Computed values

HSE06 gives a CrIr3(111) slab (Pm-3m) (slab thickness = 4.4 Å) a calculated band gap of 0.00 eV.
v2-sregTM predicts that a TaNb2Mo2Si10(010) slab (Fmmm) (slab thickness = 8.0 Å) has a density of states within about 0.2 eV of the Fermi level of 0.426 states/eV per atom.
BLYP predicts that a La3Pd2CuAl3(10-10) slab (P-62m) (slab thickness = 6.3 Å) has a density of states within about 0.2 eV of the Fermi level of 0.632 states/eV per atom.
PBEsol predicts that a Co2Pd3Ni(11-20) slab (P3m1) (slab thickness = 3.9 Å) has a net moment of 0.94 μB/atom.
PBEsol predicts that Fr2TlAlF6 (Fm-3m) has a bulk modulus of 41 GPa.
PET-MAD-S 1.6 (machine-learned potential) gives SrCaIr3Rh (R3m) a bulk modulus of 146 GPa.
HSE06 gives Ga substituting for Si (site 2 of 5) in Sn2Si5C6Ge (Cm) (10% Ga) a density of states within about 0.4 eV of the Fermi level of 0.033 states/eV per atom.
PBEsol gives ScCu2Si2 (P4/nmm) a volume of 14.3 Å³/atom.
r2SCAN+SOC predicts that Ge incorporated on the Te sublattice in TlSe-type In0.5Ga0.5Te (1/16 substitution) (remark: doubtful: it includes the strain energy of another functional's geometry) has a substitution energy of 1.92 eV.
PET-MAD-S 1.6 (machine-learned potential) gives KIrS2 (P-3m1) an elastic constant C44 of 27.45 GPa, a Poisson's ratio (Hill average) of 0.285, a longitudinal speed of sound in a polycrystal of 4.359 km/s, a transverse speed of sound in a polycrystal of 2.388 km/s and an elastic Debye temperature of 290.6 K.
rVV10 predicts that an ultrathin sheet of HfTeSe4 (P2/m) (N = 2 layers) has a calculated smallest direct gap of 0.994 eV.
vdW-DF2 gives Rh6Zn5B (Immm) a density of states within about 0.4 eV of the Fermi level of 0.657 states/eV per atom.
r²SCAN gives Ga incorporated on the Si sublattice in Mn5Si3 (P6_3/mcm) (1/12 substitution) a density of states within about 0.4 eV of the Fermi level of 0.424 states/eV per atom, a spin polarisation near the Fermi level of -18.24 %, a net spin moment of the cell of 56.53 μB and a largest spin moment on one atom of 3.386 μB.
HSE06+D3 gives an ultrathin sheet of ZrPt2S6 (C2/m) (layer number N = 1) an ionization energy of 6.66 eV.
r2SCAN+SOC predicts that an ultrathin sheet of TaMoS3Te (P2/m) (N = 3 layers) has a density of states within about 0.2 eV of the Fermi level of 0.457 states/eV per atom.
r²SCAN gives the (110) surface of Hf5In (P4/mmm) (8.8 Å film) a mean distance to the nearest neighbour of 3.008 Å, a distance between the film's outermost nuclei of 6.806 Å and a shortest distance between two atoms of 2.978 Å.